{"compound": "amorphous indium zinc oxide with an atomic In:Zn ratio of 1:3", "system": "O atom (bonded to 1 In and 3 Zn; 3.59 Å from the defect) at an O vacancy (charge 0; the missing O was bonded to 1 In and 3 Zn; nearest metals In at 1.7 Å, Zn at 1.8 Å, Zn at 1.9 Å, Zn at 2.3 Å and Zn at 3.4 Å)", "method": "LAK on r²SCAN geometries", "remark": "such values missed their lab check; a learned potential made the glass", "¹⁷O C_Q [MHz]": 4.42}
{"compound": "amorphous InGaZnO4 (cooled at 3 K/ps)", "system": "O atom (bonded to 3 Ga; 3.38 Å from the defect) at interstitial H (charge -1; as H on metal; nearest metals Ga at 1.6 Å, Zn at 2.0 Å, Zn at 2.4 Å, Ga at 3.1 Å and Zn at 3.1 Å)", "method": "LAK on r²SCAN geometries", "remark": "such values missed their lab check; a learned potential made the glass; usually not the lowest form at this charge", "¹⁷O C_Q [MHz]": 5.26}
{"compound": "Ga2O3 in the amorphous phase", "system": "O atom (bonded to 3 Ga; 3.65 Å from the defect) at interstitial H (charge +1; as a hydroxyl; nearest metals Ga at 2.3 Å, Ga at 2.6 Å, Ga at 2.7 Å, Ga at 2.8 Å and Ga at 2.9 Å)", "method": "LAK on r²SCAN geometries", "remark": "such values missed their lab check; a learned potential made the glass; includes a lasting rearrangement of the glass", "¹⁷O C_Q [MHz]": 5.02}
{"compound": "amorphous gallium zinc oxide with an atomic Ga:Zn ratio of 1:1", "system": "O atom (bonded to 4 Zn at 1.92 to 2.21 Å), quenched structure 2, no defects", "method": "r²SCAN", "remark": "such values missed their lab check; a learned potential made the glass", "¹⁷O C_Q [MHz]": 3.38, "asymmetry parameter of the nuclear quadrupole interaction": 0.68}
{"compound": "amorphous indium gallium zinc oxide with an atomic ratio of In:Ga:Zn = 4:2:3", "system": "O atom (bonded to 2 In and 2 Zn at 1.95 to 2.52 Å), quenched structure 4, no defects", "method": "HSE06 on r²SCAN geometries", "remark": "such values missed their lab check; a learned potential made the glass", "¹⁷O C_Q [MHz]": 2.68}
{"compound": "amorphous indium gallium zinc oxide with an atomic ratio of In:Ga:Zn = 3:1:2", "system": "O atom (bonded to 2 In and 2 Zn at 1.96 to 2.31 Å), quenched structure 1, no defects", "method": "r²SCAN with semicore states", "remark": "such values missed their lab check; a learned potential made the glass; the sign means little, as η is near 1", "¹⁷O C_Q [MHz]": -3.10}
{"compound": "amorphous indium gallium zinc oxide with an atomic ratio of In:Ga:Zn = 2:2:1", "system": "O atom (bonded to 1 In and 2 Ga; 3.29 Å from the defect) at interstitial H (charge +1; as a hydroxyl; nearest metals In at 2.6 Å, Ga at 2.6 Å, In at 2.7 Å, Ga at 2.7 Å and Ga at 3.0 Å)", "method": "r²SCAN", "remark": "such values missed their lab check; a learned potential made the glass", "¹⁷O C_Q [MHz]": 5.56, "asymmetry parameter of the nuclear quadrupole interaction": 0.31}
{"compound": "amorphous indium gallium zinc oxide with an atomic ratio of In:Ga:Zn = 3:1:1", "system": "O atom (bonded to 2 Ga; 3.86 Å from the defect) at an O vacancy holding two H (charge +2; as one H on metal and a hydroxyl; the missing O was bonded to 3 In and 1 Ga; nearest metals Ga at 1.7 Å, In at 2.3 Å, In at 2.6 Å, In at 2.9 Å and In at 3.3 Å)", "method": "r²SCAN", "remark": "such values missed their lab check; a learned potential made the glass", "¹⁷O C_Q [MHz]": 4.86, "asymmetry parameter of the nuclear quadrupole interaction": 0.85}
{"compound": "amorphous indium gallium zinc oxide with an atomic ratio of In:Ga:Zn = 10:1:1", "system": "O atom (bonded to 3 In; 3.86 Å from the defect) at an O vacancy holding one H (charge +1; as H on metal; the missing O was bonded to 3 In and 1 Zn; nearest metals In at 2.1 Å, In at 2.2 Å, Zn at 2.4 Å, In at 2.8 Å and In at 3.4 Å)", "method": "HSE06 on r²SCAN geometries", "remark": "such values missed their lab check; a learned potential made the glass; the sign means little, as η is near 1", "¹⁷O C_Q [MHz]": 4.78}
{"compound": "amorphous indium gallium oxide with an atomic In:Ga ratio of 1:2", "system": "O atom (bonded to 1 In and 2 Ga; 3.96 Å from the defect) at an O vacancy holding one H (charge -1; as H on metal; the missing O was bonded to 2 In and 1 Ga; nearest metals Ga at 1.5 Å, In at 2.0 Å, In at 2.4 Å, Ga at 3.0 Å and Ga at 3.4 Å)", "method": "LAK on r²SCAN geometries", "remark": "such values missed their lab check; a learned potential made the glass; metals trap two of the electrons, and in HSE06 such forms are almost never as stable as charge +1", "¹⁷O C_Q [MHz]": -5.04}
{"compound": "amorphous In-Ga-Zn oxide (In:Ga:Zn = 1:1:4)", "system": "O atom (bonded to 2 Ga and 1 Zn; 3.82 Å from the defect) (the lower in coupling of 2 such) at interstitial H (charge +1; as a hydroxyl; nearest metals Zn at 2.3 Å, Zn at 2.5 Å, Zn at 2.5 Å, In at 2.6 Å and Ga at 2.7 Å)", "method": "r²SCAN", "remark": "such values missed their lab check; a learned potential made the glass", "¹⁷O C_Q [MHz]": 3.73, "asymmetry parameter of the nuclear quadrupole interaction": 0.88}
{"compound": "amorphous indium gallium zinc oxide with an atomic ratio of In:Ga:Zn = 2:3:1", "system": "O atom (bonded to 1 In, 2 Ga and 1 Zn; to 1 In and 2 Ga without the defect; 3.86 Å from the defect) at interstitial H (charge -1; as H on metal; nearest metals Zn at 1.6 Å, Ga at 1.9 Å, Zn at 2.3 Å, Ga at 2.8 Å and Ga at 3.0 Å)", "method": "r²SCAN", "remark": "such values missed their lab check; a learned potential made the glass; usually not the lowest form at this charge; the sign means little, as η is near 1", "¹⁷O C_Q [MHz]": -2.31, "asymmetry parameter of the nuclear quadrupole interaction": 0.93}
{"compound": "amorphous indium gallium zinc oxide with an atomic ratio of In:Ga:Zn = 2:1:2", "system": "O atom (bonded to 2 In, 1 Ga and 1 Zn; 2.60 Å from the defect) at an O vacancy (charge 0; the missing O was bonded to 1 In, 1 Ga and 2 Zn; nearest metals Zn at 1.6 Å, Ga at 1.8 Å, Zn at 1.8 Å, In at 2.9 Å and Zn at 3.4 Å)", "method": "LAK on r²SCAN geometries", "remark": "such values missed their lab check; a learned potential made the glass", "¹⁷O C_Q [MHz]": 1.57}
{"compound": "amorphous In-Ga-Zn oxide (In:Ga:Zn = 2:1:1)", "system": "O atom (bonded to 2 In and 1 Ga; 3.61 Å from the defect) at an O vacancy holding one H (charge +1; as H on metal; the missing O was bonded to 2 In and 1 Ga; nearest metals In at 2.1 Å, In at 2.4 Å, Zn at 2.6 Å, Ga at 2.7 Å and Zn at 3.1 Å)", "method": "r²SCAN", "remark": "such values missed their lab check; a learned potential made the glass", "¹⁷O C_Q [MHz]": 5.98, "asymmetry parameter of the nuclear quadrupole interaction": 0.51}
{"compound": "amorphous indium gallium zinc oxide with an atomic ratio of In:Ga:Zn = 5:1:6", "system": "O atom (bonded to 2 In and 2 Zn; 3.74 Å from the defect) at an O vacancy holding two H (charge +2; as one H on metal and a hydroxyl; the missing O was bonded to 2 In and 1 Ga; nearest metals Ga at 1.7 Å, In at 2.1 Å, Zn at 3.2 Å, In at 3.3 Å and Zn at 3.4 Å)", "method": "HSE06 on r²SCAN geometries", "remark": "such values missed their lab check; a learned potential made the glass", "¹⁷O C_Q [MHz]": 1.79}
{"compound": "amorphous indium gallium zinc oxide with an atomic ratio of In:Ga:Zn = 1:3:2", "system": "O atom (bonded to 1 In and 2 Ga; 2.98 Å from the defect) at an O vacancy holding one H (charge -1; as H on metal; the missing O was bonded to 1 Ga and 3 Zn; nearest metals Ga at 1.6 Å, Zn at 1.6 Å, Ga at 2.0 Å, Ga at 3.2 Å and Ga at 3.3 Å)", "method": "HSE06 on r²SCAN geometries", "remark": "such values missed their lab check; a learned potential made the glass; it may ionize in a larger cell; metals trap two of the electrons, and in HSE06 such forms are almost never as stable as charge +1", "¹⁷O C_Q [MHz]": 5.28}
{"compound": "amorphous indium gallium zinc oxide with an atomic ratio of In:Ga:Zn = 1:2:1", "system": "O atom (bonded to 1 In, 2 Ga and 1 Zn at 1.85 to 2.42 Å), quenched structure 4, no defects", "method": "LAK on r²SCAN geometries", "remark": "such values missed their lab check; a learned potential made the glass", "¹⁷O C_Q [MHz]": -3.29}
{"compound": "amorphous indium gallium zinc oxide with an atomic ratio of In:Ga:Zn = 1:1:2", "system": "O atom (neighbours Ga at 1.90 Å (which has 4 O), Ga at 1.90 Å (4 O), Ga at 2.04 Å (4 O); 2.67 Å from the defect) at an O vacancy holding one H (charge -1; as H on metal; the missing O was bonded to 2 Ga and 1 Zn; nearest metals In at 1.8 Å, Zn at 2.1 Å, Ga at 2.7 Å, In at 3.0 Å and Ga at 3.1 Å)", "method": "LAK on r²SCAN geometries", "remark": "such values missed their lab check; a learned potential made the glass; it may ionize in a larger cell; metals trap two of the electrons, and in HSE06 such forms are almost never as stable as charge +1", "¹⁷O C_Q [MHz]": 5.12, "asymmetry parameter of the nuclear quadrupole interaction": 0.37}
{"compound": "amorphous indium zinc oxide with an atomic In:Zn ratio of 1:1", "system": "O atom (bonded to 1 In and 3 Zn; 3.33 Å from the defect) at an O vacancy (charge 0; the missing O was bonded to 3 In and 1 Zn; nearest metals Zn at 1.8 Å, In at 2.0 Å, In at 2.5 Å, In at 2.7 Å and Zn at 2.8 Å)", "method": "HSE06 on r²SCAN geometries", "remark": "such values missed their lab check; a learned potential made the glass; the sign means little, as η is near 1", "¹⁷O C_Q [MHz]": 1.61}
{"compound": "amorphous In2O3", "system": "O atom (bonded to 4 In; 2.98 Å from the defect) (the higher in coupling of 2 such) at an O vacancy holding one H (charge +1; as H on metal; the missing O was bonded to 3 In; nearest metals In at 2.3 Å, In at 2.7 Å, In at 2.8 Å, In at 2.8 Å and In at 3.6 Å)", "method": "HSE06 on r²SCAN geometries", "remark": "such values missed their lab check; a learned potential made the glass", "¹⁷O C_Q [MHz]": 2.86}
{"compound": "amorphous In-Ga-Zn oxide (In:Ga:Zn = 1:3:6)", "system": "O atom (bonded to 1 In, 1 Ga and 2 Zn; 3.08 Å from the defect) at interstitial H (charge -1; as a hydroxyl; nearest metals Zn at 2.4 Å, Zn at 2.7 Å, In at 2.7 Å, In at 2.7 Å and In at 2.8 Å)", "method": "r²SCAN", "remark": "such values missed their lab check; a learned potential made the glass; metals trap two of the electrons, and in HSE06 such forms are almost never as stable as charge +1; includes a lasting rearrangement of the glass", "¹⁷O C_Q [MHz]": -2.03, "asymmetry parameter of the nuclear quadrupole interaction": 0.48}
{"compound": "amorphous In-Ga-Zn oxide (In:Ga:Zn = 3:2:1)", "system": "O atom (bonded to 4 In at 2.13 to 2.29 Å), defect-free, quenched sample 2", "method": "HSE06 on r²SCAN geometries", "remark": "such values missed their lab check; a learned potential made the glass", "¹⁷O C_Q [MHz]": 3.02}
{"compound": "amorphous indium gallium zinc oxide with an atomic ratio of In:Ga:Zn = 1:4:1", "system": "O atom (bonded to 1 In, 1 Ga and 1 Zn at 1.84 to 2.07 Å) (the higher in coupling of 2 such), quenched structure 1, no defects", "method": "r²SCAN with semicore states", "remark": "such values missed their lab check; a learned potential made the glass; the sign means little, as η is near 1", "¹⁷O C_Q [MHz]": 4.72}
{"compound": "amorphous indium gallium zinc oxide with an atomic ratio of In:Ga:Zn = 5:1:3", "system": "O atom (bonded to 2 In, 1 Ga and 1 Zn; 2.85 Å from the defect) at an O vacancy (charge +2; the missing O was bonded to 1 In, 1 Ga and 2 Zn; nearest metals Zn at 2.0 Å, Zn at 2.3 Å, In at 2.6 Å, Ga at 2.9 Å and Ga at 3.2 Å)", "method": "HSE06 on r²SCAN geometries", "remark": "such values missed their lab check; a learned potential made the glass; includes a lasting rearrangement of the glass; the sign means little, as η is near 1", "¹⁷O C_Q [MHz]": -2.47}
{"compound": "amorphous In-Ga oxide (In:Ga = 1:1)", "system": "O atom (bonded to 1 In and 2 Ga; 3.32 Å from the defect) at interstitial H (charge +1; as a hydroxyl; nearest metals In at 2.7 Å, In at 2.7 Å, Ga at 2.8 Å, In at 2.8 Å and In at 2.9 Å)", "method": "HSE06 on r²SCAN geometries", "remark": "such values missed their lab check; a learned potential made the glass; includes a lasting rearrangement of the glass", "¹⁷O C_Q [MHz]": 4.70}
{"compound": "amorphous In-Ga oxide (In:Ga = 1:5)", "system": "O atom (bonded to 1 In and 2 Ga at 1.81 to 2.07 Å), defect-free, quenched sample 2", "method": "HSE06 on r²SCAN geometries", "remark": "such values missed their lab check; a learned potential made the glass", "¹⁷O C_Q [MHz]": 5.48}
{"compound": "amorphous indium gallium zinc oxide with an atomic ratio of In:Ga:Zn = 4:1:1", "system": "O atom (bonded to 3 In and 1 Zn; 3.93 Å from the defect) at interstitial H (charge +1; as a hydroxyl; nearest metals In at 2.4 Å, In at 2.6 Å, In at 2.7 Å, Zn at 2.7 Å and In at 3.1 Å)", "method": "HSE06 on r²SCAN geometries", "remark": "such values missed their lab check; a learned potential made the glass", "¹⁷O C_Q [MHz]": 2.70}